- trigonal Ba3SrTaNbO9 in P3m1, no. 156: r²SCAN+D3(BJ)-ATM (remark: doubtful: the cell and its end members may not have kept one structure) ΔE_mix vs. P-3m1 Ba3SrTa2O9 and P-3m1 Ba3SrNb2O9 -0.188 meV atom⁻¹